Simulation summary

| Formula | Symmetry | System | Functional | Result | lab value |
|---|---|---|---|---|---|
| ClF2Mo | I4_1/amd | - | r²SCAN+U | largest local moment 1.72 μB; magnetisation μ_0M 0.00 T; energy of the lowest non-ferromagnetic order relative to the ferromagnetic state -33.4 meV per magnetic atom | - |
| lithium osmate | Pnma | - | a study of an altermagnet's splitting in HSE06 (with r²SCAN's k-mesh correction) | HSE06 mean altermagnetic band splitting 0.056 eV | - |
| C4SScY2 | Immm | - | DFT-r2SCAN | E_f -0.8 eV atom⁻¹ | - |
| AlK2NaP2 | Ibam | - | DFT-r2SCAN | magnetic moment 0.0 μ_B/atom | - |
| PtIn2 | Fm-3m | - | DFT-PBE | ρ_calc 10.38 g/cm³; energy above the convex hull of competing phases -36 meV per atom; crystal binding energy relative to isolated atoms 3.86 eV atom⁻¹; N(E_F) 0.41 per eV per atom | density 10.94 g/cm³ (damiaoite, given as specific gravity) |
| AsSe2TlY2 | R-3m | - | r²SCAN+rVV10 | magnetic moment 0.0 μ_B/atom | - |
| HMo2N | P6_3/mmc | spin-paired calculation | DFT-r2SCAN | E_f -0.4 eV atom⁻¹ | - |
| Cu4Se4Ti | P-43m | - | HSEsol | E_f -0.7 eV atom⁻¹ | - |
| BaCrSb | P4/nmm | - | r²SCAN+rVV10 | largest local moment 3.97 μB; magnetisation μ_0M 0.00 T; magnitude of the spin polarisation of the Fermi-level density of states 0.0 %; energy of the lowest non-ferromagnetic order relative to the ferromagnetic state -263 meV per magnetic atom | - |
| UFe2P2 | I4/mmm | no spin | DFT-r2SCAN | E_f -0.7 eV atom⁻¹ | - |
| AsCrTe3 | C2/m | - | r²SCAN+rVV10 | magnetic moment 0.0 μ_B/atom | - |
| Ba2NbO6Pm | I4/m | - | DFT-r2SCAN | volume 16 Å3/atom | - |
| trigonal magnesium arsenide | - | - | DFT-HSE06 | theoretical band gap 1.5 eV | Mg3As2 (cubic, Ia-3): band gap 2.6 eV |
| NaBiO2 | C2/c | - | r²SCANh | theoretical band gap 2.1 eV | - |
| AsBrSe | P3m1 | - | r²SCAN+rVV10 | volume 26 Å3/atom | - |
| Cs2AgTaS4 | Fddd | - | DFT-PBE | ρ_calc 4.15 g/cm³; energy above the convex hull of competing phases 17 meV per atom; crystal binding energy relative to isolated atoms 4.13 eV atom⁻¹ | - |